Calculated properties

## TlBaLaF6 in I4mm
GGA-PBEsol results
magnetic moment per atom: 0.00 Bohr magnetons per atom

## La3Mg in Pm-3m
r2SCAN+rVV10 results
magnetic moment per atom: 0.00 Bohr magnetons per atom

## RbMg2BiTe in I4mm, temperature: 300
Boltzmann equation in PET-MAD, on a structure that the potential relaxed and DFT didn't results
isotropic average of the lattice thermal conductivity κ_l at room temperature from MLP-based BTE calculations: 1.23 W/(m K)
MLIP-BTE lattice thermal conductivity κ_L in the best-conducting direction at room temperature: 1.63 W/(m K)
lowest principal lattice thermal conductivity (LTC) at room temperature from a phonon BTE calculation with a machine learning potential (MLP): 0.43 W/(m K)
anisotropy factor κ_lat(max)/κ_lat(min) at room temperature from the BTE with MLIP force constants: 3.84
mean phonon thermal conductivity κ_ph at room temperature for isotopically pure material (Boltzmann transport, machine-learned force field): 1.27 W/(m K)
avg. phonon linewidth/frequency (300 K, BTE, ML potential): 3.3 %

## cubic Li2S
derived from a calculation of masses (PBEsol's bands fitted to HSE06's, without spin-orbit coupling) results
limited electron density-of-states effective mass (HSE06): 0.84 m_0

## Ti2PTe2 in R-3m
r²SCAN results
rms electron velocity at the Fermi level: 4.75 10⁵ m/s
in-plane ⟨ω_p⟩ (r2SCAN): 3.80 eV

## Mg2NiPtSb2 in P-4m2
r2SCAN+rVV10 results
degree of current spin polarization (negative when minority-spin dominated): 0.0 %

## Si2BAs in I-42d
r²SCAN results
average volume per atom: 16.2 Å³/atom

## VRuB3 in Cmcm
r2SCAN, from the optical spectrum results
ħω_p (Drude): 4.30 eV

## Er2CBi in P63/mmc
r²SCAN results
heat of formation: -0.77 eV/atom

## Cs2IrBr6 in Fm-3m
r²SCAN results
heat of formation: -1.17 eV/atom

## Co2P in Fm-3m
r²SCAN results
calculated band gap: 0.00 eV

## CuZn2GaS4 in P-42m, temperature: 300
Boltzmann equation in r2SCAN results
directionally averaged lattice contribution to the thermal conductivity at room temperature (DFT, r2SCAN): 16.0 W/(m K)
lattice thermal conductivity along the least conductive direction at room temperature (BTE, r2SCAN): 15.82 W/(m K)
highest-to-lowest directional ratio of lattice thermal conductivity κ_l at room temperature obtained by solving the BTE with r2SCAN force constants: 1.04
mean phonon Γ/ω at room temperature (r2SCAN BTE): 1.9 %
ratio of coherence conductivity κ_c to total lattice thermal conductivity κ_L at room temperature (BTE with the r2SCAN functional): 1 %

## Ti2WGe2 in P4/mbm, element: Ge
a learned potential, harmonic, on a structure that the potential relaxed and DFT didn't results
lowest Γ-point optical phonon frequency from a machine-learned potential (negative if imaginary): 88 cm^-1
ω_max(Γ) (MLIP, no LO-TO splitting): 344 cm^-1
phonon ω_min over cell-doubling q (ML potential, < 0 if imaginary): 77 cm^-1
imaginary soft-mode frequency from an ML potential (most negative value, 0 if none): 0 cm^-1
phonon ω_max (MLIP): 359 cm^-1
⟨ω_ph⟩ (ML potential): 209 cm^-1

## Bi2SnSe4 in C2/m
r²SCAN results
high-frequency relative permittivity: 19.40

## Lu7Pd2Te2 in Imm2
r2SCAN+rVV10 results
heat of formation: -0.89 eV/atom

## LiSc(CN2)2 in P2/m
r2SCAN, of the electrons alone results
optical anisotropy Δn: 0.833
refractive index (RI): 2.113